Calculated properties

At the harmonic transition-state theory on optB88-vdW//rev-vdW-DF2 level, the reaction Ru(dmbd)(CO)3* + O* → Ru(CO)3* + CH3C(CH2)C(CH3)CH2O* on Ru(10-15) (dmbd: 2,3-dimethylbutadiene) (remark: the same calculation in rev-vdW-DF2 missed its lab check on barriers; only an estimate, as no saddle converged) shows a log₁₀(k1/s⁻¹), forward step, per site with θ = 1 for each adsorbed reactant, T = 200 °C of -8.5, a log₁₀(k1/s⁻¹), forward step, per site with θ = 1 for each adsorbed reactant, T = 300 °C of -4.2, a log₁₀(k1/s⁻¹), forward step, per site with θ = 1 for each adsorbed reactant, T = 400 °C of -1.1 and a log₁₀(k_−1/s⁻¹), reverse step, per site with θ = 1 for each reacting adsorbate, T = 300 °C of -11.3.
According to harmonic transition-state theory on rev-vdW-DF2, the reaction Rh(cod)* + O* → Rh(cyclo[CH2CH2CHCHCH2CHCHCH])* + OH* on Rh(111) (cod: 1,5-cyclooctadiene) (remark: this method missed its lab check on barriers) has a log₁₀(k1/s⁻¹), forward step, per site with θ = 1 for each adsorbed reactant, T = 200 °C of 0.7, a log₁₀(k1/s⁻¹), forward step, per site with θ = 1 for each adsorbed reactant, T = 300 °C of 2.9, a log₁₀(k1/s⁻¹), forward step, per site with θ = 1 for each adsorbed reactant, T = 400 °C of 4.4 and a log₁₀(k_−1/s⁻¹), reverse step, per site with θ = 1 for each reacting adsorbate, T = 300 °C of 5.9.
At the harmonic transition-state theory on r2SCAN+rVV10//rev-vdW-DF2 level, the reaction Si(CH3)(OC(CH3)(CHC(CH3)(O)))* → acac* + SiCH3* on Mo(110) (acac: acetylacetonate) (remark: the same calculation in rev-vdW-DF2 missed its lab check on barriers) shows a log₁₀ of the forward rate constant kf (s⁻¹) at 200 °C of 12.3, a log₁₀ of the forward rate constant kf (s⁻¹) at 300 °C of 12.4, a log₁₀ of the forward rate constant kf (s⁻¹) at 400 °C of 12.5 and a log₁₀(k_−1/s⁻¹), reverse step, per site with θ = 1 for each reacting adsorbate, T = 300 °C of 4.3.
At the harmonic transition-state theory on r2SCAN+rVV10//rev-vdW-DF2 level, the reaction Ta((CH3)3CNH)(NH)* → Ta((CH3)3CN)(NH)* + H* on N-terminated ε-TaN(10-11) (remark: the same calculation in rev-vdW-DF2 missed its lab check on barriers) shows a log₁₀ of the forward rate constant kf (s⁻¹) at 200 °C of 5.7, a log₁₀ of the forward rate constant kf (s⁻¹) at 300 °C of 6.9, a log₁₀ of the forward rate constant kf (s⁻¹) at 400 °C of 7.8 and a log₁₀(k_−1/s⁻¹), reverse step, per site with θ = 1 for each reacting adsorbate, T = 300 °C of -1.7.
According to harmonic transition-state theory on rev-vdW-DF2, scission of surface-bound CH2C(O)CC(CH)O into surface-bound CH2C(O)CCO and CH on Ir(211) (remark: this method missed its lab check on barriers) has a log₁₀ of the forward rate constant kf (s⁻¹) at 200 °C of 0.4, a log₁₀ of the forward rate constant kf (s⁻¹) at 300 °C of 2.8, a log₁₀ of the forward rate constant kf (s⁻¹) at 400 °C of 4.5 and a log₁₀(k_−1/s⁻¹), reverse step, per site with θ = 1 for each reacting adsorbate, T = 300 °C of 0.9.
At the harmonic transition-state theory on r2SCAN+rVV10//rev-vdW-DF2 level, bond scission in CH3NC(CH2)NCH3* giving CH3NCNCH3* and CH2* on the Si-terminated (111) facet of CoSi2 bearing 16.1 Si adatoms per nm² (1.12 nm² cell) (remark: the same calculation in rev-vdW-DF2 missed its lab check on clean surfaces' barriers; the barrier may be too high, as the path starts above the reactants' lowest state; the surface itself rearranges) shows a log₁₀ of the forward rate constant kf (s⁻¹) at 200 °C of -8.2, a log₁₀ of the forward rate constant kf (s⁻¹) at 300 °C of -4.3, a log₁₀ of the forward rate constant kf (s⁻¹) at 400 °C of -1.6 and a log₁₀(k_−1/s⁻¹), reverse step, per site with θ = 1 for each reacting adsorbate, T = 300 °C of 4.6.
According to harmonic transition-state theory on r2SCAN+rVV10//rev-vdW-DF2, the decomposition of surface-bound SiHCl3 to surface-bound SiHCl2 and chlorine adatom on Cu(111) (remark: the same calculation in rev-vdW-DF2 missed its lab check on barriers) has a log₁₀ of the forward rate constant kf (s⁻¹) at 200 °C of 5.8, a log₁₀ of the forward rate constant kf (s⁻¹) at 300 °C of 7.0, a log₁₀ of the forward rate constant kf (s⁻¹) at 400 °C of 7.9, a log₁₀(k_−1/s⁻¹), reverse step, per site with θ = 1 for each reacting adsorbate, T = 300 °C of -1.4 and a log10 of the probability of reaction per surface impingement from the gas at 300 °C of -4.8.
According to harmonic transition-state theory on RPBE//rev-vdW-DF2, the decomposition of surface-bound CHOH to surface-bound HCO and hydrogen adatom on Pt(111) has a log₁₀ of the forward rate constant kf (s⁻¹) at 200 °C of 11.9, a log₁₀ of the forward rate constant kf (s⁻¹) at 300 °C of 12.2, a log₁₀ of the forward rate constant kf (s⁻¹) at 400 °C of 12.4 and a log₁₀(k_−1/s⁻¹), reverse step, per site with θ = 1 for each reacting adsorbate, T = 300 °C of 8.1.